First-principles data

## orthorhombic Dy₃GaO₆ in #36
DFT-r2SCAN results
lattice thermal conductivity along a at 300 K by the Boltzmann equation in r2SCAN: 5.65 W/(m K)
lattice thermal conductivity along b at 300 K by the Boltzmann equation in r2SCAN: 4.91 W/(m K)
lattice thermal conductivity along c at 300 K by the Boltzmann equation in r2SCAN: 7.29 W/(m K)
free path beyond which half of the heat is carried at 300 K by the Boltzmann equation in r2SCAN: 72.6 nm
mean lattice thermal conductivity with one isotope of each element at 300 K by the Boltzmann equation in r2SCAN: 5.97 W/(m K)
share of the heat-carrying phonons' scattering that is by four-phonon collisions at 300 K by the Boltzmann equation in r2SCAN: 5.0 %

## cubic PbCd₆O₈ in #225
DFT-r2SCAN results
lattice thermal conductivity along a at 300 K by the Boltzmann equation in r2SCAN: 3.75 W/(m K)
lattice thermal conductivity along b at 300 K by the Boltzmann equation in r2SCAN: 3.75 W/(m K)
lattice thermal conductivity along c at 300 K by the Boltzmann equation in r2SCAN: 3.75 W/(m K)
free path beyond which half of the heat is carried at 300 K by the Boltzmann equation in r2SCAN: 50.3 nm
mean lattice thermal conductivity with one isotope of each element at 300 K by the Boltzmann equation in r2SCAN: 3.77 W/(m K)
share of the heat-carrying phonons' scattering that is by four-phonon collisions at 300 K by the Boltzmann equation in r2SCAN: 9.6 %

## orthorhombic Sn₇GeO₁₆ in #71
DFT-r2SCAN results
lattice thermal conductivity along a at 300 K by the Boltzmann equation in r2SCAN: 25.33 W/(m K)
lattice thermal conductivity along b at 300 K by the Boltzmann equation in r2SCAN: 24.61 W/(m K)
lattice thermal conductivity along c at 300 K by the Boltzmann equation in r2SCAN: 28.89 W/(m K)
free path beyond which half of the heat is carried at 300 K by the Boltzmann equation in r2SCAN: 75.3 nm
mean lattice thermal conductivity with one isotope of each element at 300 K by the Boltzmann equation in r2SCAN: 27.31 W/(m K)
share of the heat-carrying phonons' scattering that is by four-phonon collisions at 300 K by the Boltzmann equation in r2SCAN: 3.7 %

## monoclinic SrNd₂Te₄ in #10
r²SCAN+rVV10 results
lattice thermal conductivity along a at 300 K by the Boltzmann equation in r2SCAN: 3.04 W/(m K)
lattice thermal conductivity along b at 300 K by the Boltzmann equation in r2SCAN: 3.74 W/(m K)
lattice thermal conductivity along c at 300 K by the Boltzmann equation in r2SCAN: 2.36 W/(m K)
free path beyond which half of the heat is carried at 300 K by the Boltzmann equation in r2SCAN: 22.0 nm
mean lattice thermal conductivity with one isotope of each element at 300 K by the Boltzmann equation in r2SCAN: 3.00 W/(m K)
share of the heat-carrying phonons' scattering that is by four-phonon collisions at 300 K by the Boltzmann equation in r2SCAN: 8.0 %

## monoclinic Y₃NTe₃ in #14
r²SCAN+rVV10 results
lattice thermal conductivity along a at 300 K by the Boltzmann equation in r2SCAN: 1.46 W/(m K)
lattice thermal conductivity along b at 300 K by the Boltzmann equation in r2SCAN: 1.36 W/(m K)
lattice thermal conductivity along c at 300 K by the Boltzmann equation in r2SCAN: 1.66 W/(m K)
free path beyond which half of the heat is carried at 300 K by the Boltzmann equation in r2SCAN: 29.2 nm
mean lattice thermal conductivity with one isotope of each element at 300 K by the Boltzmann equation in r2SCAN: 1.47 W/(m K)
share of the heat-carrying phonons' scattering that is by four-phonon collisions at 300 K by the Boltzmann equation in r2SCAN: 4.3 %

## tetragonal Cd₄BeTe₅ in #82
r²SCAN+rVV10 results
lattice thermal conductivity along a at 300 K by the Boltzmann equation in r2SCAN: 3.84 W/(m K)
lattice thermal conductivity along b at 300 K by the Boltzmann equation in r2SCAN: 3.84 W/(m K)
lattice thermal conductivity along c at 300 K by the Boltzmann equation in r2SCAN: 3.25 W/(m K)
free path beyond which half of the heat is carried at 300 K by the Boltzmann equation in r2SCAN: 185.9 nm
mean lattice thermal conductivity with one isotope of each element at 300 K by the Boltzmann equation in r2SCAN: 3.68 W/(m K)
share of the heat-carrying phonons' scattering that is by four-phonon collisions at 300 K by the Boltzmann equation in r2SCAN: 17.8 %

## tetragonal La₂MoO₆ in #142
DFT-r2SCAN results
lattice thermal conductivity along a at 300 K by the Boltzmann equation in r2SCAN: 3.44 W/(m K)
lattice thermal conductivity along b at 300 K by the Boltzmann equation in r2SCAN: 3.44 W/(m K)
lattice thermal conductivity along c at 300 K by the Boltzmann equation in r2SCAN: 2.41 W/(m K)
free path beyond which half of the heat is carried at 300 K by the Boltzmann equation in r2SCAN: 10.9 nm
mean lattice thermal conductivity with one isotope of each element at 300 K by the Boltzmann equation in r2SCAN: 3.12 W/(m K)
share of the heat-carrying phonons' scattering that is by four-phonon collisions at 300 K by the Boltzmann equation in r2SCAN: 6.7 %

## triclinic MgNb₄O₁₀ in #1
DFT-r2SCAN results
lattice thermal conductivity along a at 300 K by the Boltzmann equation in r2SCAN: 6.36 W/(m K)
lattice thermal conductivity along b at 300 K by the Boltzmann equation in r2SCAN: 6.65 W/(m K)
lattice thermal conductivity along c at 300 K by the Boltzmann equation in r2SCAN: 5.31 W/(m K)
free path beyond which half of the heat is carried at 300 K by the Boltzmann equation in r2SCAN: 47.1 nm
mean lattice thermal conductivity with one isotope of each element at 300 K by the Boltzmann equation in r2SCAN: 6.06 W/(m K)
share of the heat-carrying phonons' scattering that is by four-phonon collisions at 300 K by the Boltzmann equation in r2SCAN: 4.0 %

## Al11O15N in P1
DFT-r2SCAN results
lattice thermal conductivity along a at 300 K by the Boltzmann equation in r2SCAN: 29.29 W/(m K)
lattice thermal conductivity along b at 300 K by the Boltzmann equation in r2SCAN: 29.22 W/(m K)
lattice thermal conductivity along c at 300 K by the Boltzmann equation in r2SCAN: 26.99 W/(m K)
free path beyond which half of the heat is carried at 300 K by the Boltzmann equation in r2SCAN: 137.8 nm
mean lattice thermal conductivity with one isotope of each element at 300 K by the Boltzmann equation in r2SCAN: 28.49 W/(m K)
share of the heat-carrying phonons' scattering that is by four-phonon collisions at 300 K by the Boltzmann equation in r2SCAN: 2.2 %

## HfSnO4 in Pmn21
DFT-r2SCAN results
lattice thermal conductivity along a at 300 K by the Boltzmann equation in r2SCAN: 32.36 W/(m K)
lattice thermal conductivity along b at 300 K by the Boltzmann equation in r2SCAN: 16.38 W/(m K)
lattice thermal conductivity along c at 300 K by the Boltzmann equation in r2SCAN: 18.23 W/(m K)
free path beyond which half of the heat is carried at 300 K by the Boltzmann equation in r2SCAN: 72.8 nm
mean lattice thermal conductivity with one isotope of each element at 300 K by the Boltzmann equation in r2SCAN: 22.75 W/(m K)
share of the heat-carrying phonons' scattering that is by four-phonon collisions at 300 K by the Boltzmann equation in r2SCAN: 3.9 %

## hexagonal Ca₃SbBO₃ in #194
DFT-r2SCAN results
lattice thermal conductivity along a at 300 K by the Boltzmann equation in r2SCAN: 2.59 W/(m K)
lattice thermal conductivity along b at 300 K by the Boltzmann equation in r2SCAN: 2.59 W/(m K)
lattice thermal conductivity along c at 300 K by the Boltzmann equation in r2SCAN: 3.02 W/(m K)
free path beyond which half of the heat is carried at 300 K by the Boltzmann equation in r2SCAN: 23.7 nm
mean lattice thermal conductivity with one isotope of each element at 300 K by the Boltzmann equation in r2SCAN: 2.77 W/(m K)
share of the heat-carrying phonons' scattering that is by four-phonon collisions at 300 K by the Boltzmann equation in r2SCAN: 12.4 %

## Be2Si2AsP3 in C2
DFT-r2SCAN results
lattice thermal conductivity along a at 300 K by the Boltzmann equation in r2SCAN: 83.94 W/(m K)
lattice thermal conductivity along b at 300 K by the Boltzmann equation in r2SCAN: 80.34 W/(m K)
lattice thermal conductivity along c at 300 K by the Boltzmann equation in r2SCAN: 84.93 W/(m K)
free path beyond which half of the heat is carried at 300 K by the Boltzmann equation in r2SCAN: 561.8 nm
mean lattice thermal conductivity with one isotope of each element at 300 K by the Boltzmann equation in r2SCAN: 83.19 W/(m K)
share of the heat-carrying phonons' scattering that is by four-phonon collisions at 300 K by the Boltzmann equation in r2SCAN: 5.0 %